Computed values

formula & space group & case & theory & remark & result \\
\hline
InGaZnO$_4$ & P2/m & V$_{\mathrm{In}}$–Si$_{\mathrm{Ga}}$ center, Ga and Zn ordered in rows, charge -1, spin 1/2, on the In site with 6 O at a mean 2.19 Å, about C1 symmetry, nucleus: In with 6 O at 2.13 to 2.23 Å, 5.1 Å from the atom with the most spin & r2SCAN on HSE06 geometries & the sign means little, as η is near 1 & e²Qq/h of ¹¹⁵In -150 MHz \\
Si-H bond cleavage in SiH(SiH$_3$)$_2$-H (Si cluster model) by aqueous F⁻ & - & 2 additional explicit water molecules, 1 M etchant, associative mechanism & LC-ωPBE-D3(BJ)/SMD//B3LYP-D4 & this method missed its lab check & ΔG(separated reactants → reactant complex) at 25 °C 31.5 kJ mol⁻¹; ΔG‡(TS1) vs. separated reactants (Si–F formation, 25 °C) 57.5 kJ mol⁻¹; G(adduct intermediate) − G(separated reactants) at 25 °C 49.5 kJ mol⁻¹; ΔG‡ of TS2 (Si–H scission with H transfer, 25 °C) measured from the separated reactants 116.8 kJ mol⁻¹; ΔG of the product complex vs. separated reactants (25 °C) -7.4 kJ mol⁻¹ \\
wurtzite GaN doped with 25% Sc on the cation sites, with the dopants aligned in continuous columns along the c axis & - & no applied stress, Ga$_{36}$Sc$_{12}$N$_{48}$ supercell, polarity inversion in 48 f.u. via the lowest-energy unconstrained route found & r2SCAN+rVV10 & not checked against measurements & ferroelectric switching barrier 98.5 meV per formula unit \\
(La, F) co-doped rutile TiO$_2$ with 1 La replacing Ti and 1 F replacing O in 8 formula units & - & lowest in energy of the configurations sampled, zero-stress P1 structure, undistorted rutile axes a ≤ b, monodomain at 0 K with strain held fixed & DFT-LDA & the same calculation in r2SCAN+rVV10 missed its lab check; the rutile cell is partly reconstructed; the cell is polar, so this may be a frozen ferroelectric's response; undoped rutile TiO2 comes out much too soft & ε$_r$ along c between E = −1 and +1 MV/cm 43.5; electric polarisation induced by a 1 MV/cm field in the less polarisable sense of the c axis 3.74 μC/cm2; energy-storage density W at E = 1 MV/cm (E ∥ c, stiffer polarity) 1.86 J/cm³; P$_{ind}$ (1 MV/cm, c axis, softer polarity) 3.79 μC/cm2; U$_{stored}$ (E = 1 MV/cm, E ∥ c, softer polarity) 1.89 J/cm³ \\
β-Ga2O3 (C2/m) with Br on 2.78% of the O sites (1.6×10²¹ cm⁻³) & - & periodic array of neutral dopants, site beside 3 Ga (1 of them tetrahedral), at the undoped r2SCAN lattice & r2SCAN meta-GGA & not checked against measurements; forms that distort the whole host were lower & average linear lattice strain if the cell were allowed to relax 1.015 %; lattice strain along a if the cell were freed 0.981 %; lattice strain along b if the cell were freed 0.821 %; lattice strain normal to a and b if the cell were freed 1.242 %; doping-induced linear strain coefficient β (ε = βN) 6.40 Å3; computed ΔE$_g$ from dopant-induced strain only -0.246 eV \\
gaseous AsS2 & - & name: arsenic disulfide & CCSD(T)//ωB97X-D3(BJ) & not checked against measurements & vertical ionisation energy (VIE) 9.33 eV; adiabatic ionisation potential (AIP) for forming the rearranged cation 7.92 eV; vertical electron affinity (VEA) 2.94 eV; adiabatic electron affinity (AEA) 3.31 eV; VDE of the anion 3.48 eV \\
single Co adatom on a MoTe$_2$ monolayer & - & - & r2SCAN+rVV10 & this method missed its lab check on metal adatoms; one such structure, met by chance & adsorption energy relative to the gas-phase atom after incorporation into or restructuring of the surface -3.435 eV \\
bare (110) face of NiAl & - & surface Ni atom (bonded to 6 Al and 4 Ni, and to Si of the adsorbate; 0.1 Å below the adsorbate-free surface's top heavy atom) beside reacted trisilylamine (split into H7NSi3 (on Al and Ni) and 2 × H (on Ni)), coverage 1.08 × 10¹⁴ cm⁻² & r2SCAN on r2SCAN+rVV10 geometries & other products may be lower & ground-state partial charge on Ni from Bader analysis -1.80 e; atoms-in-molecules (AIM) charge on Ni with the core vacancy present and its charge counted -0.98 e \\
C adatom on free-standing monolayer 2H-MoSe$_2$ & - & - & r2SCAN+rVV10 & the same atoms are lower as another defect; such values missed their lab check & (2+/+) level relative to the valence band maximum -0.28 eV; (2+/+) level's depth below the conduction band minimum 1.85 eV; (+2/+1) charge transition level relative to the vacuum level -5.86 eV; (+/0) level relative to the valence band maximum 0.50 eV; (+/0) level's depth below the conduction band minimum 1.07 eV; (+1/0) charge transition level relative to the vacuum level -5.08 eV \\
CHOH adsorbed on Si-terminated Mo3Si(110) & - & - & rev-vdW-DF2 & - & shortest C–Si bond length between adsorbate and surface 1.90 Å; shortest C–Mo bond length between adsorbate and surface 2.18 Å; shortest O–Mo bond length between adsorbate and surface 2.25 Å; d(C–H) in the adsorbate 1.10 Å; d(C–O) in the adsorbate 1.50 Å; d(O–H) in the adsorbate 0.98 Å \\
perovskite SrTiO$_3$ with 3 Sr replaced by Ba in a supercell of 4 formula units & - & lowest arrangement found, (110) film at 0% biaxial strain, space group Pm, pseudocubic axes a ≤ b & DFT (PBEsol) & the same calculation in r2SCAN+rVV10 missed its lab check; for one orientation of the dopants; the cell is polar, so this may be a frozen ferroelectric's response; r2SCAN+rVV10 missed a lab check of how strain shifts anatase's soft mode; omits the quantum motion that keeps real SrTiO3 non-polar & frequency of the a-polarised soft phonon 156 cm-1; soft-mode wavenumber along b 156 cm-1; frequency of the soft mode polarized along c 157 cm-1; fraction of the a-axis ionic permittivity due to the soft mode 0.21; relative contribution of the soft mode to the lattice dielectric constant along b 0.21; Δε$_{soft}$/ε$_{ion}$ along c 0.29 \\
initially bare Cu(111), after adsorbing 9.1 N per nm² & - & 0.66 nm² cell & r2SCAN+rVV10 & a rebuilt layer, which a real surface needn't reach & avg. Bader partial charge prior to modification, surface Cu binding 2 added N -0.03 e; ⟨q$_{Bader}$⟩ after modification, surface Cu coordinated by 2 added N 0.50 e; ⟨d(Cu–Cu)⟩ of the intact back bonds before modification for surface Cu bonded to 2 of the added N atoms 2.513 Å; d$_{bb}$(Cu–Cu), mean over intact back bonds, after modification, surface Cu bonded to 2 added N 2.616 Å \\
gas-phase reaction AsH2(NHtBu) → AsH2 + NHtBu & - & - & r2SCAN-D4//PBE0-D3(BJ) & not checked against measurements & BDE at 298 K 225.6 kJ mol⁻¹ \\
transition state 2 of the Sn(OH)$_3$-OSn(OH)$_3$ + H$_2$PO$_4$⁻ reaction in aqueous solution (Sn–O scission, cluster model of SnO$_2$) & - & 3 further explicit waters, etchant at 1 mol/L, a path on which the metal first binds the new group; at this point: Sn-O breaks & B3LYP-D4/C-PCM & - & Sn-O bond distance (bond to the leaving group) 3.128 Å; unsigned wavenumber of the imaginary mode 75 cm-1 \\
bare C54-TiSi2(001) & - & reaction [C6H6N]* + MoCl5 → Cl* + [C6H6N]MoCl4 at a full inhibitor layer of aniline (bound by aniline → C6H6N* + H*; 4.5 per nm²), 1.57 nm² cell & rev-vdW-DF2//r2SCAN+rVV10 & not checked against measurements; from a constrained structure, not a true saddle; the adsorbed precursor is ionized, so this holds only at about one per cell; the slab has a lower form & activation barrier from the adsorbed state 2.05 eV \\
W(110) (clean surface) & - & reaction Hf(OtBu)4 → C16H35HfO4* + H* (by C-H scission; Hf(OtBu)4 = tetrakis(tert-butoxo)hafnium) at a full inhibitor layer of 3-hexyne (bound by hexyne → C6H9* + ½ H2; 3.4 per nm²), 1.48 nm² supercell & r2SCAN+rVV10 & not checked against measurements & energy of the transition state with respect to the separated reactants 1.98 eV; activation barrier from the adsorbed state 2.84 eV; increase in TS energy caused by the inhibitor, relative to the uninhibited surface, each at its best site 4.89 eV; energy change of reaction from isolated reactants to adsorbed products 1.40 eV \\